1. PdAg<sub>2</sub>Al<sub>6</sub> [No. 71]: DFT-r2SCAN reflectance trough wavelength 530 nm, reflectivity at the dip wavelength 29 %
2. BaAg<sub>2</sub>GeTeS<sub>3</sub> [No. 1]: r2SCAN+rVV10 computed min. direct gap 0.73 eV, computed E<sub>gap</sub> with SO coupling 0.72 eV
3. Sc4Co7Ge6 [Im-3m]: DFT-r2SCAN mean atoms-in-molecules (AIM) charge on Sc 1.59 e, mean atoms-in-molecules (AIM) charge on Co -0.41 e, mean atoms-in-molecules (AIM) charge on Ge -0.58 e
4. Ca<sub>3</sub>CoRhO<sub>6</sub> [No. 2]: r2SCAN+U C<sub>45</sub> 11.2 GPa, C<sub>46</sub> 10.5 GPa, C<sub>56</sub> 12.1 GPa